compound, system, functional, remark, Ti 2p3/2 BE shift from the substrate signal [eV]
clean rutile TiO2(110) surface, "surface Ti atom (bonded to 5 O, and to N of the adsorbate; 1.2 Å below the adsorbate-free surface's top heavy atom; one of 2 alike) beside reacted Hf(NMe2)4 (split into C6H18HfN3 (on O and Ti) and C2H6N (on Ti)), coverage 0.87 × 10¹⁴ cm⁻²", HSE06 ΔSCF on r2SCAN+rVV10 geometries, "its lab check passed, but had no case like this; other products may be lower; less sure, as electrons probably drifted into a level that the hole pulls down; less sure for a transition metal in a compound", 0.08